NaTaO₃ with the perovskite structure, (110)-oriented film under 0% biaxial strain, space group P1̄, pseudocubic setting with a ≤ b by PBEsol on r²SCAN+rVV10 geometries (remark: this method missed its lab check) => electronic contribution to the permittivity along a 5.26, relative permittivity at optical frequencies for E ∥ b 5.28, optical dielectric constant along the c axis 5.27
perovskite BaTiO3 with 1 La for Ba and 1 K for Ba in 8 formula units, lowest arrangement found, stress-free, space group Cm, pseudocubic axes a ≤ b ≤ c by DFT-LDA (remark: the same calculation in PBEsol on the r2SCAN+rVV10 structure missed its lab check) => electronic contribution to the permittivity along a 6.42, relative permittivity at optical frequencies for E ∥ b 6.42, optical dielectric constant along the c axis 6.35
perovskite CaTiO3 with 2 K for Ca and 1 O vacancy in 8 formula units, lowest arrangement found, stress-free, space group Pm, pseudocubic axes a ≤ b ≤ c by DFT-LDA (remark: the same calculation in PBEsol on the r2SCAN+rVV10 structure missed its lab check) => electronic contribution to the permittivity along a 5.98, relative permittivity at optical frequencies for E ∥ b 6.13, optical dielectric constant along the c axis 5.99
BaZrO₃ perovskite with 2 Al on Zr sites and 1 oxygen vacancy per 8 f.u., lowest-energy configuration found, zero stress, Amm2, pseudocubic axes a ≤ b ≤ c by DFT (PBEsol) (remark: the same calculation in PBEsol on the r2SCAN+rVV10 structure missed its lab check) => electronic contribution to the permittivity along a 4.73, relative permittivity at optical frequencies for E ∥ b 4.73, optical dielectric constant along the c axis 4.73
defective rutile TiO₂ with 4 Ti substituted by V and 1 additional Ti atom removed in a cell of 12 formula units, lowest-energy arrangement identified, zero stress, space group P1, ideal rutile cell setting with a ≤ b by PBEsol on r²SCAN+rVV10 geometries (remark: this method missed its lab check) => electronic contribution to the permittivity along a 7.20, relative permittivity at optical frequencies for E ∥ b 7.14, optical dielectric constant along the c axis 8.21
perovskite SrZrO₃:Y,Nb (1 Y_Zr + 1 Nb_Zr per 8 f.u.), lowest-energy configuration found, zero stress, space group P1̄, pseudocubic axes with a ≤ b ≤ c by DFT-LDA (remark: the same calculation in PBEsol on the r2SCAN+rVV10 structure missed its lab check) => electronic contribution to the permittivity along a 4.67, relative permittivity at optical frequencies for E ∥ b 4.69, optical dielectric constant along the c axis 4.70
rock-salt MgO:Ti,Li with 2 Ti_Mg and 4 Li_Mg in 16 formula units, lowest-energy configuration found, zero stress, space group C2/m, pseudocubic axes with a ≤ b ≤ c by DFT-LDA (remark: the same calculation in PBEsol on the r2SCAN+rVV10 structure missed its lab check) => electronic contribution to the permittivity along a 3.66, relative permittivity at optical frequencies for E ∥ b 3.66, optical dielectric constant along the c axis 3.70